We ran HSE06 on r2SCAN geometries on Hf-doped β-Ga₂O₃ (C2/m, 2.5% of Ga sites substituted, 9.5×10²⁰ cm⁻³) (dopants: neutral and periodic, site neighbors: 6 O, lattice: undoped r2SCAN, SOC: off) (remark: this method missed its lab check) and found that its calculated shift in band-gap energy when the undoped host is given as many electrons, balanced by a uniform positive background charge is -0.108 eV, its absorption-edge upshift ΔE (undoped host + jellium, same electron concentration n) is 0.978 eV, its m*_opt (undoped host + jellium, same electron concentration) is 0.404 m0 and its unscreened ħω_p (undoped host, same electron count, jellium background) is 1.80 eV.

We ran HSE06 ΔSCF on r2SCAN+rVV10 geometries on a C atom (in C10H14IrO4; bonded to O and 2 C; one of 4 alike) of the adsorbed product of the step N-H* + Ir(acac)3 → N-Ir(acac)2* + Hacac on (0001) face of beta-Si₃N₄ bearing 6.0 NH₂ and 6.0 NH species per square nanometre (θ = 0.67 nm⁻²) (remark: its lab check passed, but had no case like this; the product may have lower forms; less sure, as electrons probably drifted into a level that the hole pulls down) and found that its C 1s XPS binding energy referred to the vacuum level of the surface before adsorption and calibrated to a single measured peak is 291.03 eV.

When the gas-phase reaction B(CF3)Cl2 → B(CF3)Cl + Cl is calculated with a collision-limit estimate on PBE0-D3(BJ) (remark: not checked against measurements), the common logarithm of an upper bound on the high-pressure-limit rate constant in s⁻¹ at 200 °C is -38.3, the common logarithm of an upper bound on the high-pressure-limit rate constant in s⁻¹ at 300 °C is -28.6 and the common logarithm of an upper bound on the high-pressure-limit rate constant in s⁻¹ at 400 °C is -21.8.

We ran HSE06 on B on Si's site in alpha-quartz SiO2 (space group P3221) (charge +1, spin 1, about C2 symmetry, nucleus: B with 4 O at 1.41 to 1.47 Å, part of the defect, 1.47 Å from the atom with the most spin) (remark: a lower, rearranged state exists; HSE06, which gave the structure, may spread the hole too far; in a test radical the isotropic part was over 25% off the all-electron value) and found that its isotropic component of the boron-11 hyperfine interaction is -18.1 MHz and its dipolar hyperfine coupling T of ¹¹B (A∥ = a_iso + 2T) is 1.06 MHz.

When the gas-phase dissociative ionization e⁻ + CaMe → Ca + CH3⁺ + 2 e⁻ is calculated with PBE0-D3(BJ)//ωB97X-D3(BJ) (remark: not checked against measurements), the thermochemical onset at 0 K is 11.58 eV.

When P42/nmc tetragonal Hf₀.₅Zr₀.₅O₂, Cr on 18.8% of cation sites, compensating O vacancies on 4.69% of O sites (σ = 0, single SQS configuration, Hf₁₃Zr₁₃Cr₆O₆₁) is calculated with r2SCAN (remark: not checked against measurements; the tetragonal cell is distorted, and is tetragonal only on average), the shortest lattice parameter of the pseudocubic cell is 5.052 Å, the intermediate pseudo-cubic cell parameter is 5.059 Å and the longest cell edge in the pseudocubic setting is 5.192 Å.

We ran HSE06 (partly with r2SCAN force constants) + T-matrix and Boltzmann transport on a substitutional phosphorus impurity at the gallium site (P_Ga) in ZB gallium monoarsenide (+2 charge state, 1 × 10²⁰ defects per cm³, excluding phonon scattering by free carriers) (remark: the same calculation in r2SCAN missed its lab check on dopants that give free carriers; the defect's scattering is probably a little low) and found that its average defect scattering rate of 0.5 THz phonons from the force-constant difference alone is 0.0039 ns⁻¹, its average defect scattering rate of 1 THz phonons from the force-constant difference alone is 0.069 ns⁻¹, its average defect scattering rate of 1.5 THz phonons from the force-constant difference alone is 0.62 ns⁻¹, its average defect scattering rate of 2 THz phonons from the force-constant difference alone is 10 ns⁻¹, its average defect scattering rate of 3 THz phonons from the force-constant difference alone is 34 ns⁻¹ and its average defect scattering rate of 4 THz phonons from the force-constant difference alone is 11 ns⁻¹.

We ran r2SCAN on the H-N pair (interstitial H and interstitial N) in Cu (space group Fm-3m) (108-site supercell) and found that its pair separation r(H–N) for the most stable structure identified is 4.38 Å.